Simulation summary

Task: estimate the DFT (PBEsol) result for Pd substituting for Ga in wurtzite GaP (space group P63mc) (1 in 18) (remark: doubtful).
Answer: substitutional energy 1.7 eV

Q: What does hybrid DFT (HSE06) give for v_Ag^{×} in Cs3RbAg2Bi2 (space group Pm) (32-atom cell, from the pure elements) (remark: doubtful: it includes the strain energy of another functional's geometry)?
A: The E_f is 1.1 eV.

Task: estimate the DFT (PBEsol) result for Ca2WO5 (space group C2).
Answer: bulk modulus B0 89 GPa

Task: estimate the WC result for Sr_K in KFeF3 (space group Pm-3m) (1 in 8) (remark: doubtful: it includes the strain energy of another functional's geometry).
Answer: substitutional energy -0.8 eV

Q: What does DFT (PBEsol) give for the (010) HgZn2Te3 surface (space group Imm2) (19.7 Å film)?
A: The ionisation energy is 4.9 eV.

Q: What does DFT (r2SCAN) give for O_i^{×} in Nb4V2CN5 (space group P3m1) (48-atom cell)?
A: The DOS near EF (about ±0.4 eV) is 0.315 states/eV per atom.

Task: estimate the DFT (PBEsol) result for Nb3MoCo4Si4 (space group Pm).
Answer: DOS near EF (about ±0.4 eV) 0.586 states/eV per atom and NbCoSi–MoCoSi mixing energy (Pnma endmembers as reference) -1.483 meV per atom

Task: estimate the vdW-DF3-opt1 result for the (10-10) surface of BaTiV2O8 (space group P-3m1) (4.8 Å film) (remark: doubtful: it includes the strain energy of another functional's geometry).
Answer: surface energy 1.9 J/m^2

Q: What does hybrid DFT (HSE06) give for P_Bi in Hf6VBi2 (space group P31m) (1 in 6)?
A: The DOS near EF (about ±0.4 eV) is 0.549 states/eV per atom.

Task: estimate the DFT (r2SCAN) result for Mn4Co5Cu3Al4 (space group P-43m) (remark: doubtful: it includes the strain energy of another functional's geometry).
Answer: formation energy from the elements -0.3 eV per atom

Task: estimate the SCAN+rVV10 result for the (100) surface of CaRhGeSi2 (space group I4mm) (8.3 Å film).
Answer: WF 4.1 eV

Q: What does DFT (PBEsol) give for the (11-20) Al5P2AsSb2 surface (space group R3m) (8.2 Å film)?
A: The surface energy is 0.6 J/m^2.

Q: What does hybrid DFT (HSE06) give for a slab model of the (100) surface of Ca2AgIn (about 10 Å thick ({110} on the underlying cubic axes), with Sr for the outermost Ca)?
A: The calculated energy band gap is 0.0 eV.

Q: What does DFT-LDA give for a slab model of the (11-20) surface of Pd2AsTe (about 8 Å thick, with Se for the outermost Te)?
A: The WF is 5.2 eV.

Task: estimate the hybrid DFT (HSE06) result for ordered Pt3Al0.5In0.5 (space group Fm-3m).
Answer: V/N 15 Å³ per atom

Q: What does vdW-DF give for Y5Ge3 (space group P6_3/mcm)?
A: The DOS near EF (about ±0.4 eV) is 0.618 states/eV per atom.

Task: estimate the DFT (PBEsol) result for TiPt2CuAl2 (space group P2/m).
Answer: formation energy from the elements -0.5 eV per atom

Task: estimate the r²SCAN+SOC result for Ga_Ge in Ca2PtGe3 (space group P6/mmm) (1 in 12) (remark: doubtful: it includes the strain energy of another functional's geometry).
Answer: substitutional energy 0.1 eV

Task: estimate the DFT (r2SCAN) result for Sc8Pt6SnGe (space group Fmm2).
Answer: calculated energy band gap 0.0 eV

Task: estimate the DFT-LDA result for the (110) half-Heusler MgPdSb surface (11.1 Å film) (remark: doubtful: it includes the strain energy of another functional's geometry).
Answer: surface energy 1.1 J/m^2

Q: What does PET-OMat-S (machine-learned potential) give for RhNi4Cu4 (space group I4/mmm)?
A: The lowest optical phonon frequency at Γ (imaginary shown as negative) is 144.3 cm⁻¹.

Q: What does MACE-MPA-0 (machine-learned potential) give for Pd3In (space group P6_3/mmc)?
A: The lowest optical phonon frequency at Γ (imaginary shown as negative) is 53.69 cm⁻¹.

Task: estimate the MACE-MPA-0 (machine-learned potential) result for a neutral Pt vacancy (site 2 of 3) in SrPt3 (space group R-3m) (36-atom cell, Sr-rich).
Answer: E_f -0.2 eV

Task: estimate the hybrid DFT (HSE06) result for the (100) ordered Cd0.4Zn0.6S surface (space group C2) (17.6 Å film).
Answer: calculated energy band gap 2.1 eV

Task: estimate the r²SCAN+D3(BJ) result for an ultrathin sheet of SbVS4 (space group P2/m) (1 layer).
Answer: WF 5.8 eV

Task: estimate the hybrid DFT (HSE06) result for TaWN (space group P4/nmm).
Answer: DOS near EF (about ±0.4 eV) 0.205 states/eV per atom

Q: What does rev-vdW-DF2 give for ordered GaTe0.375Se0.625 (space group P3m1)?
A: The calculated energy separation between the highest filled and lowest empty states is 0.135 eV.

Q: What does r²SCAN+D3(BJ) give for the (10-10) Y4Zn3Al surface (space group R-3m) (4.3 Å film)?
A: The surface energy is 1.4 J/m^2.

Task: estimate the WC result for the (110) CdCN2 surface (space group I-42d) (3.4 Å film).
Answer: calculated minimum vertical band gap 3.362 eV

Task: estimate the DFT (PBEsol) result for the (010) surface of Ta4W3 (space group Cm) (4.8 Å film).
Answer: surface energy 3.6 J/m^2

Q: What does DFT (r2SCAN) give for a neutral O interstitial in Ca2Pt3Zn (space group R-3m) (24-atom cell)?
A: The DOS near EF (about ±0.4 eV) is 0.339 states/eV per atom.

Q: What does DFT (PBEsol) give for the (010) NiAgIn2 surface (space group Imm2) (6.5 Å film)?
A: The calculated energy band gap is 0.0 eV.